{"compound": "MgFePd6", "space_group": "P4/mmm", "system": "Cd substituting for Mg, 1 in 4", "method": "PBEsol", "lattice constant a [Å]": 3.872, "lattice constant c [Å]": 7.735, "mean distance from the doped site to its 12 nearest neighbours [Å]": 2.788, "change in volume per atom [%]": 0.524}
{"compound": "Y2AsSb", "space_group": "P63/mmc", "system": "(11-20) surface, 6.2 Å film", "method": "HSEsol", "remark": "doubtful: this k-mesh is coarse for a metal", "electron affinity [eV]": 3.8}